First-principles data

[CCSD(T)//ωB97X-D3(BJ)] gas-phase ion-pair dissociation e⁻ + AlHBr → AlH⁺ + Br⁻ + e⁻ (remark: not checked against measurements): thermochemical threshold energy at 0 K = 7.93 eV
[r2SCAN-D4//ωB97X-D3(BJ)] gas-phase dissociative electron attachment e⁻ + ZrCl(OMe) → Zr(OMe) + Cl⁻ (remark: not checked against measurements; a ground state's spin is unsure): thermochemical threshold energy at 0 K = 1.81 eV
[ωB97M-V//ωB97X-D3(BJ)] gas-phase ion-pair formation e⁻ + GeMe3(OPh) → GeMe2(OPh)⁺ + CH3⁻ + e⁻ (remark: not checked against measurements): thermochemical threshold energy at 0 K = 9.74 eV
[CCSD(T)//ωB97X-D3(BJ)] the gas-phase dissociative electron attachment e⁻ + StBu → (CH3)2CS⁻ + CH3, parent molecule: tert-butanethiyl radical (remark: not checked against measurements): thermochemical threshold energy at 0 K = 1.13 eV
[PBE0-D3(BJ)//ωB97X-D3(BJ)] gas-phase dissociative ionization e⁻ + YH(OEt)2 → Y(OEt)2⁺ + H + 2 e⁻ (remark: not checked against measurements): thermochemical threshold energy at 0 K = 8.13 eV
[CCSD(T)//ωB97X-D3(BJ)] electron-impact fragmentation of ZrCl2(NH2) gas into the positive ion ZrCl2⁺ and the negative ion NH2⁻ (remark: not checked against measurements): thermochemical threshold energy at 0 K = 11.14 eV
[B2GP-PLYP-D3(BJ)//ωB97X-D3(BJ)] gas-phase CF2Br⁺ production via e⁻ + C2F5Br → CF2Br⁺ + CF3 + 2e⁻, parent molecule: bromopentafluoroethane (remark: this method's mean absolute error is over its lab check's limit): thermochemical threshold energy at 0 K = 12.16 eV
[PBE0-D3(BJ)//ωB97X-D3(BJ)] I⁻ production by DEA to gas-phase CFI3 with CFI2 as the neutral fragment (remark: not checked against measurements): thermochemical threshold energy at 0 K = -1.23 eV
[B2GP-PLYP-D3(BJ)//ωB97X-D3(BJ)] gas-phase RuH⁺ production via e⁻ + RuH(PF3) → RuH⁺ + PF3 + 2e⁻ (remark: not checked against measurements; a ground state's spin is unsure): thermochemical threshold energy at 0 K = 10.43 eV
[PBE0-D3(BJ)//ωB97X-D3(BJ)] gas-phase negative ion formation via e⁻ + SiOI2 → SiOI⁻ + I (remark: not checked against measurements): thermochemical threshold energy at 0 K = -0.48 eV
[PBE0-D3(BJ)//ωB97X-D3(BJ)] the gas-phase dissociative ionization e⁻ + Ru(EtCp)Et(CO) → RuEt(CO) + EtCp⁺ + 2 e⁻ (remark: not checked against measurements; a ground state's spin is unsure): thermochemical threshold energy at 0 K = 11.82 eV
[B2GP-PLYP-D3(BJ)//ωB97X-D3(BJ)] gas-phase dissociative electron attachment e⁻ + InH3(NMe3) → InH3⁻ + NMe3 (remark: not checked against measurements): thermochemical threshold energy at 0 K = 0.52 eV
[r2SCAN-D4//ωB97X-D3(BJ)] gas-phase ion-pair formation e⁻ + AlH(OiPr) → Al(OiPr)⁺ + H⁻ + e⁻ (remark: not checked against measurements): thermochemical threshold energy at 0 K = 9.29 eV
[ωB97M-V//ωB97X-D3(BJ)] the gas-phase dissociative ionization e⁻ + VOBr3 → VOBr2 + Br⁺ + 2 e⁻ (remark: not checked against measurements; unsure, as CCSD(T) disagrees): thermochemical threshold energy at 0 K = 14.00 eV
[CCSD(T)//ωB97X-D3(BJ)] the gas-phase dissociative electron attachment e⁻ + SnH3(CF3) → SnH2(CF3) + H⁻ (remark: not checked against measurements): thermochemical threshold energy at 0 K = 2.52 eV
[ωB97M-V//ωB97X-D3(BJ)] gas-phase ion-pair formation e⁻ + SiMe3(nBu) → SiMe2(nBu)⁺ + CH3⁻ + e⁻ (remark: not checked against measurements): thermochemical threshold energy at 0 K = 9.58 eV
[CCSD(T)//ωB97X-D3(BJ)] the gas-phase ion-pair formation e⁻ + MoOCl(NH2) → MoO(NH2)⁺ + Cl⁻ + e⁻ (remark: not checked against measurements; some of this molecule's thresholds have a large triples correction; a ground state's spin is unsure): thermochemical threshold energy at 0 K = 8.52 eV
[CCSD(T)//ωB97X-D3(BJ)] the gas-phase dissociative ionization e⁻ + Rh(CO)3 → Rh(CO)2 + CO⁺ + 2 e⁻ (remark: not checked against measurements): thermochemical threshold energy at 0 K = 15.36 eV
[r2SCAN-D4//ωB97X-D3(BJ)] gas-phase dissociative ionization e⁻ + BH2(NEtMe) → BH2 + NEtMe⁺ (rearranged) + 2 e⁻ (remark: not checked against measurements): thermochemical threshold energy at 0 K = 10.64 eV
[PBE0-D3(BJ)//ωB97X-D3(BJ)] dissociative (e,2e) reaction of gas-phase IrOBr2 leading to neutral IrOBr and the Br⁺ ion (remark: not checked against measurements; includes a large, rough spin-orbit shift): thermochemical threshold energy at 0 K = 14.55 eV
[ωB97M-V//ωB97X-D3(BJ)] gas-phase dissociative ionization e⁻ + PhNO2 → Ph + NO2⁺ + 2 e⁻, parent molecule: nitrobenzene: thermochemical threshold energy at 0 K = 12.82 eV
[B2GP-PLYP-D3(BJ)//ωB97X-D3(BJ)] gas-phase dissociative ionization e⁻ + TiCl(OMe) → Ti(OMe) + Cl⁺ + 2 e⁻ (remark: not checked against measurements; a ground state's spin is unsure): thermochemical threshold energy at 0 K = 18.27 eV
[B2GP-PLYP-D3(BJ)//ωB97X-D3(BJ)] gas-phase dissociative electron attachment e⁻ + PtMe3(OH) → PtMe2(OH)⁻ + CH3 (remark: not checked against measurements): thermochemical threshold energy at 0 K = -0.13 eV
[CCSD(T)//ωB97X-D3(BJ)] gas-phase AsO2⁺ production via e⁻ + AsO2(OH) → AsO2⁺ + OH + 2e⁻ (remark: not checked against measurements): thermochemical threshold energy at 0 K = 13.94 eV
[ωB97M-V//ωB97X-D3(BJ)] reaction SiCl(NH2)3(g) + e⁻ → SiCl(NH2)2(g) + NH2⁻(g) (remark: not checked against measurements): thermochemical threshold energy at 0 K = 4.17 eV
[PBE0-D3(BJ)//ωB97X-D3(BJ)] the gas-phase dissociative ionization e⁻ + Mo(NtBu)Br → Mo(NtBu) + Br⁺ + 2 e⁻ (remark: not checked against measurements; a ground state's spin is unsure): thermochemical threshold energy at 0 K = 16.42 eV
[CCSD(T)//ωB97X-D3(BJ)] the gas-phase ion-pair formation e⁻ + CCl2Br2 → CCl2Br⁺ + Br⁻ + e⁻ (remark: not checked against measurements): thermochemical threshold energy at 0 K = 6.98 eV
[PBE0-D3(BJ)//ωB97X-D3(BJ)] dissociative (e,2e) reaction of gas-phase SnOBr leading to neutral SnO and the Br⁺ ion (remark: not checked against measurements): thermochemical threshold energy at 0 K = 13.35 eV
[r2SCAN-D4//ωB97X-D3(BJ)] gas-phase ion-pair formation e⁻ + VO(OMe) → VO⁺ + OCH3⁻ + e⁻ (remark: not checked against measurements): thermochemical threshold energy at 0 K = 9.88 eV
[r2SCAN-D4//ωB97X-D3(BJ)] the gas-phase dissociative electron attachment e⁻ + HCHO → CH2 + O⁻ (remark: not checked against measurements): thermochemical threshold energy at 0 K = 5.90 eV
[r2SCAN-D4//ωB97X-D3(BJ)] the gas-phase dissociative ionization e⁻ + Ru(allyl)I(CO) → Ru(allyl)I⁺ + CO + 2 e⁻ (remark: not checked against measurements; a ground state's spin is unsure): thermochemical threshold energy at 0 K = 10.10 eV
[ωB97M-V//ωB97X-D3(BJ)] dissociative (e,2e) reaction of gas-phase TaI2 leading to neutral TaI and the I⁺ ion (remark: not checked against measurements; includes a large, rough spin-orbit shift; a ground state's spin is unsure): thermochemical threshold energy at 0 K = 14.18 eV